According to LDA, tetragonal Hf₀.₅Zr₀.₅O₂ (P42/nmc) whose cation sites are 6.25% La and 6.25% Al and whose O sites are 3.12% vacant for charge compensation (stress-free, one quasi-random Hf14Zr14La2Al2O62 cell) (remark: the same calculation in r2SCAN+rVV10 missed its lab check; the polar phase is strongly distorted; the tetragonal cell is distorted, and is tetragonal only on average) has an energy relative to the polar Pca21 phase of -40.1 meV per formula unit.

At the PBEsol level, tetragonal Hf₀.₅Zr₀.₅O₂ (P42/nmc) whose cation sites are 6.25% Al and 6.25% Ga and whose O sites are 3.12% vacant for charge compensation (stress-free, one quasi-random Hf14Zr14Al2Ga2O62 cell) (remark: the same calculation in r2SCAN+rVV10 missed its lab check; the polar phase is strongly distorted; the tetragonal cell is distorted, and is tetragonal only on average) shows an energy relative to the polar Pca21 phase of -29.6 meV per formula unit.

According to r2SCAN, monoclinic HfO₂ (P21/c) with Y on 6.25% of its metal sites, 1.56% of its O sites vacant as charge compensation and an extra 1.56% vacant without it (stress-free, one quasi-random Hf30Y2O62 cell) (remark: not checked against measurements) has an energy relative to the polar Pca21 phase of -44.6 meV per formula unit.

According to LDA, antipolar o-ZrO₂ (Pbca) with Si substituted at 3.12% of the cation sites (stress-free, one quasi-random Zr31SiO64 cell) (remark: not checked against measurements) has an energy relative to the polar Pca21 phase of -1.2 meV per formula unit.

At the PBEsol level, tetragonal HfO₂ (P42/nmc) whose cation sites are 6.25% Al and 3.12% Si and whose O sites are 1.56% vacant for charge compensation (stress-free, one quasi-random Hf29Al2SiO63 cell) (remark: the same calculation in r2SCAN+rVV10 missed its lab check; the tetragonal cell is distorted, and is tetragonal only on average) shows an energy relative to the polar Pca21 phase of -24.3 meV per formula unit.

According to r2SCAN, Lu-substituted m-phase ZrO₂ (P21/c) with a Lu cation fraction of 6.25% and a compensating O-vacancy fraction of 1.56% (stress-free, one quasi-random Zr30Lu2O63 cell) (remark: not checked against measurements) has an energy relative to the polar Pca21 phase of -45.3 meV per formula unit.

According to LDA, (La, Ta):Hf₀.₅Zr₀.₅O₂, antipolar orthorhombic Pbca, La/(all cations) = 6.25%, Ta/(all cations) = 6.25% (stress-free, one quasi-random Hf14Zr14La2Ta2O64 cell) (remark: not checked against measurements) has an energy relative to the polar Pca21 phase of -16.0 meV per formula unit.

According to r2SCAN+rVV10, Hf₀.₅Zr₀.₅O₂ + 9.38 at.% Ni (cation basis), orthorhombic Pbca, antipolar, with 4.69% of O sites empty to balance the dopant charge (stress-free, one quasi-random Zr15Hf14Ni3O61 cell) (remark: not checked against measurements; an electronic state is unsure) has an energy relative to the polar Pca21 phase of -14.7 meV per formula unit.

At the r2SCAN level, vacancy-compensated antipolar Pbca-HfO₂ (12.5 cation% Al, 6.25 cation% Ge, 3.12% of O sites vacant) (stress-free, one quasi-random Hf26Al4Ge2O62 cell) (remark: not checked against measurements; the polar phase is strongly distorted) shows an energy relative to the polar Pca21 phase of 6.4 meV per formula unit.

According to r2SCAN, tetragonal P42/nmc ZrO₂ with Ga and Ta substituting 6.25% and 6.25% of the cations, respectively (stress-free, one quasi-random Zr28Ga2Ta2O64 cell) (remark: the same calculation in r2SCAN+rVV10 missed its lab check) has an energy relative to the polar Pca21 phase of 1.2 meV per formula unit.

At the HSE06 on r2SCAN+rVV10 geometries level, m-HfO₂ (space group P21/c) with substitutional Gd at 6.25% and Ce at 3.12% of cation sites plus charge-compensating vacancies at 1.56% of O sites (stress-free, one quasi-random Hf29Gd2CeO63 cell) (remark: not checked against measurements) shows an energy relative to the polar Pca21 phase of -44.3 meV per formula unit.

At the HSE06 on r2SCAN+rVV10 geometries level, non-polar orthorhombic Hf₀.₂₅Zr₀.₇₅O₂ (space group Pbcn) doped with 3.12 cat.% Ce (stress-free, one quasi-random Zr24Hf7CeO64 cell) (remark: not checked against measurements) shows an energy relative to the polar Pca21 phase of 36.9 meV per formula unit.

At the LDA level, tetragonal (P42/nmc) ZrO2 with Ge on 12.5% of the cation sites, with the dopants filling adjacent cation planes in turn, normal to the polar phase's a axis (stress-free, Zr28Ge4O64 cell) (remark: the same calculation in r2SCAN+rVV10 missed its lab check) shows an energy relative to the polar Pca21 phase of -1.5 meV per formula unit.

According to LDA, antipolar orthorhombic (Pbca) HfO2 with La on 3.12% of the cation sites and Ta on 3.12% of the cation sites (stress-free, one quasi-random Hf30LaTaO64 cell) (remark: not checked against measurements) has an energy relative to the polar Pca21 phase of -19.2 meV per formula unit.

At the PBEsol level, Hf₀.₅Zr₀.₅O₂ + 12.5 at.% Ga (cation basis), orthorhombic Pbca, antipolar, with 3.12% of O sites empty to balance the dopant charge (stress-free, one quasi-random Hf14Zr14Ga4O62 cell) (remark: not checked against measurements) shows an energy relative to the polar Pca21 phase of 17.6 meV per formula unit.

According to PBEsol, (Al, V):ZrO₂, antipolar orthorhombic Pbca, Al/(all cations) = 9.38%, V/(all cations) = 9.38% (stress-free, one quasi-random Zr26Al3V3O64 cell) (remark: not checked against measurements; the polar phase is strongly distorted) has an energy relative to the polar Pca21 phase of 37.0 meV per formula unit.

At the LDA level, antipolar o-Hf₀.₅Zr₀.₅O₂ (Pbca) with Sn substituted at 18.8% of the cation sites (stress-free, one quasi-random Hf13Zr13Sn6O64 cell) (remark: not checked against measurements) shows an energy relative to the polar Pca21 phase of -12.6 meV per formula unit.

At the PBEsol level, tetragonal (P42/nmc) HfO2 with Sc on 6.25% of the cation sites, compensating vacancies on 1.56% of the O sites and uncompensated vacancies on 3.12% of the O sites (stress-free, one quasi-random Hf30Sc2O61 cell) (remark: the same calculation in r2SCAN+rVV10 missed its lab check; the tetragonal cell is distorted, and is tetragonal only on average) shows an energy relative to the polar Pca21 phase of 33.7 meV per formula unit.

According to PBEsol, (Sc, Ta) co-doped monoclinic Hf₀.₅Zr₀.₅O₂ (P21/c) with 3.12% Sc and 3.12% Ta on the cation sites (stress-free, one quasi-random Hf15Zr15ScTaO64 cell) (remark: not checked against measurements) has an energy relative to the polar Pca21 phase of -57.0 meV per formula unit.

According to PBEsol, antipolar o-ZrO₂ (Pbca) with Ti substituted at 18.8% of the cation sites (stress-free, one quasi-random Zr26Ti6O64 cell) (remark: not checked against measurements) has an energy relative to the polar Pca21 phase of -1.8 meV per formula unit.

At the PBEsol level, (In, Ta) co-doped monoclinic Hf₀.₅Zr₀.₅O₂ (P21/c) with 12.5% In and 12.5% Ta on the cation sites (stress-free, one quasi-random Hf12Zr12In4Ta4O64 cell) (remark: not checked against measurements) shows an energy relative to the polar Pca21 phase of -44.4 meV per formula unit.

According to LDA, tetragonal (P42/nmc) HfO2 with Ce on 6.25% of the cation sites (stress-free, one quasi-random Hf30Ce2O64 cell) (remark: the same calculation in r2SCAN+rVV10 missed its lab check) has an energy relative to the polar Pca21 phase of 50.8 meV per formula unit.

According to HSE06 on r2SCAN+rVV10 geometries, t-HfO₂:Dy (P42/nmc) with 12.5% Dy on the cation sublattice and 3.12% charge-compensating V_O on the O sublattice (stress-free, one quasi-random Hf28Dy4O62 cell) (remark: the same calculation in r2SCAN+rVV10 missed its lab check; the tetragonal cell is distorted, and is tetragonal only on average) has an energy relative to the polar Pca21 phase of -9.3 meV per formula unit.

According to PBEsol, (Sc, F)-codoped Pbcn Hf₀.₅Zr₀.₅O₂ with 6.25% of the cations replaced by Sc and 3.12% of the anions by F (stress-free, one quasi-random Hf15Zr15Sc2O62F2 cell) (remark: not checked against measurements) has an energy relative to the polar Pca21 phase of 90.4 meV per formula unit.

According to r2SCAN+rVV10, zirconium-doped tetragonal HfO₂ (P42/nmc) at 50% cation substitution, dopants stacked in consecutive adjacent cation planes normal to the polar structure's b axis (stress-free, Hf16Zr16O64 cell) (remark: this method missed its lab check) has an energy relative to the polar Pca21 phase of 54.4 meV per formula unit.

According to r2SCAN, non-polar orthorhombic (Pbcn) Hf0.5Zr0.5O2 with Mn on 3.12% of the cation sites and compensating vacancies on 1.56% of the O sites (stress-free, one quasi-random Zr16Hf15MnO63 cell) (remark: not checked against measurements) has an energy relative to the polar Pca21 phase of 63.5 meV per formula unit.

According to r2SCAN, O-deficient Sn-doped monoclinic HfO₂ (P21/c), 3.12% of cations replaced by Sn and 1.56% of O sites vacant without charge compensation (stress-free, one quasi-random Hf31SnO63 cell) (remark: not checked against measurements) has an energy relative to the polar Pca21 phase of -47.7 meV per formula unit.

At the PBEsol level, t-ZrO₂:Co (P42/nmc) with 3.12% Co on the cation sublattice and 1.56% charge-compensating V_O on the O sublattice (stress-free, one quasi-random Zr31CoO63 cell) (remark: the same calculation in r2SCAN+rVV10 missed its lab check) shows an energy relative to the polar Pca21 phase of 15.4 meV per formula unit.

According to r2SCAN+rVV10, tetragonal P42/nmc HfO₂ co-doped with Nb on 3.12% of cation sites and N on 1.56% of anion sites (stress-free, one quasi-random Hf31NbO63N cell) (remark: this method missed its lab check) has an energy relative to the polar Pca21 phase of 75.4 meV per formula unit.

According to PBEsol, Pb-substituted m-phase HfO₂ (P21/c) with a Pb cation fraction of 9.38% and a compensating O-vacancy fraction of 4.69% (stress-free, one quasi-random Hf29Pb3O61 cell) (remark: not checked against measurements) has an energy relative to the polar Pca21 phase of -19.1 meV per formula unit.

At the r2SCAN level, antipolar orthorhombic (Pbca) HfO2 with Cd on 6.25% of the cation sites and compensating vacancies on 3.12% of the O sites (stress-free, one quasi-random Hf30Cd2O62 cell) (remark: not checked against measurements) shows an energy relative to the polar Pca21 phase of -19.1 meV per formula unit.

At the r2SCAN level, Sm-substituted m-phase HfO₂ (P21/c) with a Sm cation fraction of 12.5% and a compensating O-vacancy fraction of 3.12% (stress-free, one quasi-random Hf28Sm4O62 cell) (remark: not checked against measurements) shows an energy relative to the polar Pca21 phase of -29.0 meV per formula unit.